Task: estimate the r2SCAN+U shifted to the HSE06 gap result for ZnCoGe2O6 (space group P21/c).
Answer: RI (long-wavelength limit) 1.86, ε_∞ 3.48, index of refraction n for 589 nm light 1.90, long-wavelength birefringence 0.030, Δn(589 nm) 0.030 and Abbe no. 34

Q: What does r²SCAN give for TaMoRh6 (space group P4/mmm)?
A: The first-neighbor distance r(Rh–Rh) is 2.68 Å, the Mo–Rh nearest-neighbor distance is 2.70 Å and the Ta–Rh nearest-neighbor distance is 2.72 Å.

Task: estimate the r2SCAN+U shifted to the HSE06 gap result for Ag4MgMo2Te8O24 (space group P1).
Answer: refractive index n at 39° from [100] (λ = 589 nm) 2.28, refractive index at 589 nm for light polarized at 25° to b 2.34 and RI at 589 nm (43° from the c axis) 2.44

Q: What does HSE06 give for Y2Co2GeSiC (space group Cm)?
A: The largest unsigned sphere-projected magnetic moment among cobalt sites is 1.36 μB.

Task: estimate the r2SCAN with spin–orbit coupling result for CsWO2F3 (space group Imma).
Answer: magnitude of the valence-band spin splitting 0.00 meV, spin-splitting parameter α of the valence band 0.00 eV Å, spin-orbit-induced spin splitting in the conduction band 0.00 meV and conduction band spin splitting parameter α_c 0.00 eV Å

Task: estimate the r²SCAN result for MgPd3Au2 (space group Cmmm).
Answer: number of 4d electrons per palladium atom in filled states 9.5, palladium 4d band centre (filled states only, Fermi level at zero) -2.28 eV, number of 5d electrons per gold atom in filled states 9.7 and gold 5d band centre (filled states only, Fermi level at zero) -4.21 eV

Q: What does r²SCAN give for silver(II) sulfate (space group P-1)?
A: The incompressibility is 31 GPa.

Task: estimate the r²SCAN result for Sr2NiSn6 (space group Amm2).
Answer: CIE L* 79, CIELAB a* -1, CIE 1976 b* coordinate 4 and C*_ab 4

Task: estimate the r²SCAN result for Ba8PdAu4 (space group R-3m).
Answer: C_abs/V of a small sphere in water (400–700 nm) 53 μm²/μm³ and C_abs/V of a small sphere in water (700–1350 nm) 8.1 μm²/μm³

Task: estimate the r2SCAN+rVV10 result for C12H13NO4 (space group P-1).
Answer: hydrostatic pressure coefficient of the energy gap -75.2 meV/GPa, theoretical dE_g/d ln V 0.77 eV, theoretical volume deformation potential of the minimum direct band gap 0.53 eV and bulk modulus (K) 10.3 GPa

Task: estimate the r2SCAN+rVV10 result for Y8PtP3Te4 (space group R-3m).
Answer: Y–P nearest-neighbor distance 2.82 Å, Y–Pt nearest-neighbor distance 2.82 Å and Y–Te nearest-neighbor distance 3.12 Å

Task: estimate the r2SCAN+U result for α-manganese molybdate.
Answer: conduction-band density-of-states effective mass 6.8 mₑ, effective DOS N_c (T = 300 K) 4.5e+20 cm⁻³, energy distance to the next-lowest conduction band with the same spin orientation 0.01 eV, hole effective mass m_h* 4.6 mₑ, valence-band density-of-states effective mass 5.0 mₑ and N_v at 300 K 2.8e+20 cm⁻³

Task: estimate the r2SCAN with spin–orbit coupling result for CuP4S3I (space group Cmce).
Answer: r2SCAN band gap with spin-orbit coupling 1.66 eV

Q: What does r²SCAN give for Zr3Co7Cu2 (space group R-3m)?
A: The average volume per atom is 13.5 Å^3/atom.

Task: estimate the r2SCAN shifted to the HSE06 gap result for Rb2CmTe3O12 (space group C2/m).
Answer: RI (long-wavelength limit) 1.92, ε_∞ 3.69, index of refraction n for 589 nm light 2.06, long-wavelength birefringence 0.145, Δn(589 nm) 0.331 and direct absorption onset at α = 1 μm⁻¹ 1.69 eV

Task: estimate the r2SCAN+rVV10 result for EuAgBi (space group P63/mmc).
Answer: 450 nm reflectance 52 %, 550 nm reflectance 54 %, 633 nm reflectance 48 % and 650 nm reflectance 47 %

Task: estimate the r²SCAN result for CaYAgSe3 (space group C2/m).
Answer: electric field gradient V_zz at Y 1.05 ×10²¹ V/m² and (V_xx − V_yy)/V_zz at the Y site 0.72

Task: estimate the r²SCAN result for Ag6V2O5(AsO4)2 (space group C2/c).
Answer: G-modulus 17.7 GPa, elastic modulus 49.4 GPa, Poisson's ratio (μ) 0.40, density ρ 6.05 g/cm3, bulk modulus (K) 75.9 GPa and universal anisotropic index 1.4

Q: What does r²SCAN give for IrPtSn2 (space group Pmma)?
A: The (ρλ)_max (worst transport axis) is 16.0 ×10⁻¹⁶ Ω m².

Q: What does r²SCAN give for Mn3Pd4Al (space group I4/mmm)?
A: The (ρλ)_max (worst transport axis) is 18.3 ×10⁻¹⁶ Ω m² and the spin polarization of the current is 31 %.

Q: What does r²SCAN give for TiMnRh2 (space group P4/mmm)?
A: The saturation magnetization is 0.99 T and the Fermi-level spin polarization is -26 %.

Task: estimate the r²SCAN result for CaIn2Sn2 (space group Cmcm).
Answer: mean atoms-in-molecules (AIM) charge on Ca 1.33 e, mean atoms-in-molecules (AIM) charge on In -0.15 e and mean atoms-in-molecules (AIM) charge on Sn -0.52 e

Q: What does r2SCAN+rVV10 give for K3Np2PuTe6 (space group C2/m)?
A: The effective electron mass in the b direction is 3.1 mₑ and the electron effective mass along a direction 3° from [100] is 7.5 mₑ.

Task: estimate the r²SCAN result for CaBe2Ge2-type HoIr2Si2.
Answer: partial DOS of Ho 5d states at E_F per eV and Ho atom 0.61, partial DOS of Ir 5d states at E_F per eV and Ir atom 0.34 and partial DOS of Si 3p states at E_F per eV and Si atom 0.30